4H-SiC in P63mc, Cu on C's site, 4H polytype, quasi-cubic (k) C site, charge +3, Cu relaxed off the site by r2SCAN => distance from Cu to Si (the nearest Si among the neighbors of Cu and of its starting site) 2.30 Å, stretching force constant between Cu and Si (the nearest Si among the neighbors of Cu and of its starting site) 6.5 eV/Å², distance from Cu to Si (the 2nd to 4th nearest Si among the neighbors of Cu and of its starting site) 2.31 Å, stretching force constant between Cu and Si (the 2nd to 4th nearest Si among the neighbors of Cu and of its starting site) 5.6 eV/Å²